Calculated properties

| crystal | space group | method | remark | result |
|---|---|---|---|---|
| In4Al4As5PSb2 | P1 | PBEsol | - | shear modulus (VRH average) 30.48 GPa; E_VRH 78.18 GPa; ω_max(Γ) of the simulation cell 401.8 1/cm; formation energy referenced to the Cm phases of In2Al2P3Sb and In2Al2As3Sb 1.219 meV per atom; VRH Poisson's ratio 0.282; HV (empirical estimate) 4.603 GPa |
| LaY5P6 | C2/m | PET-MAD-S 1.6 (machine-learned potential) | - | shear modulus (VRH average) 55.77 GPa; E_VRH 135.5 GPa; ω_max(Γ) of the simulation cell 299.8 1/cm; VRH Poisson's ratio 0.215; longitudinal sound velocity vl (polycrystalline) 5.857 km/s; polycrystalline shear wave velocity 3.530 km/s |
| MgTl2SiTe2Se2 | C2 | HSE06 | - | shear modulus (VRH average) 10.01 GPa; E_VRH 24.84 GPa; formation energy referenced to the I-42m phases of MgTl2SiTe4 and MgTl2SiSe4 3.976 meV per atom; VRH Poisson's ratio 0.240; longitudinal sound velocity vl (polycrystalline) 2.217 km/s; polycrystalline shear wave velocity 1.296 km/s |
| RbNaCuSb | P2_1/m | r²SCAN | - | shear modulus (VRH average) 11.41 GPa; E_VRH 29.60 GPa; VRH Poisson's ratio 0.297; longitudinal sound velocity vl (polycrystalline) 3.079 km/s; polycrystalline shear wave velocity 1.655 km/s; Debye temperature from elastic wave velocities 178.5 K |
| Ta4NiPt3Si4 | P-43m | PET-OMat-S (machine-learned potential) | - | shear modulus (VRH average) 21.19 GPa; E_VRH 61.07 GPa; ω_max(Γ) of the simulation cell 296.9 1/cm; VRH Poisson's ratio 0.441; longitudinal sound velocity vl (polycrystalline) 4.104 km/s; polycrystalline shear wave velocity 1.334 km/s |
| B8P2As2BiSb3 | Pm | PET-OMAD-S (machine-learned potential) | - | shear modulus (VRH average) 79.14 GPa; E_VRH 194.0 GPa; ω_max(Γ) of the simulation cell 762.2 1/cm; formation energy referenced to the R3m phases of B4PAsSb2 and B4PAsBi2 0.445 meV per atom; VRH Poisson's ratio 0.226; longitudinal sound velocity vl (polycrystalline) 6.157 km/s |
| Cu6Zn5Al | Cmmm | PET-MAD-S 1.6 (machine-learned potential) | - | shear modulus (VRH average) 40.46 GPa; E_VRH 108.9 GPa; VRH Poisson's ratio 0.345; longitudinal sound velocity vl (polycrystalline) 4.586 km/s; polycrystalline shear wave velocity 2.229 km/s; Debye temperature from elastic wave velocities 321.4 K |
| IrGeP | Pmn2_1 | PET-OMat-S (machine-learned potential) | - | shear modulus (VRH average) 100.3 GPa; E_VRH 249.3 GPa; VRH Poisson's ratio 0.243; longitudinal sound velocity vl (polycrystalline) 5.413 km/s; polycrystalline shear wave velocity 3.155 km/s; Debye temperature from elastic wave velocities 411.4 K |
| Pt5Sn | C2/m | MACE-MPA-0 (machine-learned potential) | - | shear modulus (VRH average) 36.25 GPa; E_VRH 102.7 GPa; VRH Poisson's ratio 0.417; longitudinal sound velocity vl (polycrystalline) 3.710 km/s; polycrystalline shear wave velocity 1.399 km/s; Debye temperature from elastic wave velocities 186.2 K |
| MgNbCo2 | P4/mmm | SevenNet-l3i5 (machine-learned potential) | - | shear modulus (VRH average) 22.38 GPa; E_VRH 63.02 GPa; elastic stiffness c11 156.8 GPa; elastic stiffness c12 154.7 GPa; elastic stiffness c13 76.52 GPa; elastic stiffness c33 133.0 GPa |
| CdVO3 | P-1 | r2SCAN+D3(BJ) | doubtful | shear modulus (VRH average) 13.46 GPa; E_VRH 37.31 GPa; ω_max(Γ) of the simulation cell 964.4 1/cm; VRH Poisson's ratio 0.387; longitudinal sound velocity vl (polycrystalline) 3.744 km/s; polycrystalline shear wave velocity 1.611 km/s |
| Ni2Zr2Ge3 | Cmcm | MACE-MPA-0 (machine-learned potential) | - | shear modulus (VRH average) 78.22 GPa; E_VRH 199.4 GPa; VRH Poisson's ratio 0.275; longitudinal sound velocity vl (polycrystalline) 5.713 km/s; polycrystalline shear wave velocity 3.183 km/s; Debye temperature from elastic wave velocities 419.6 K |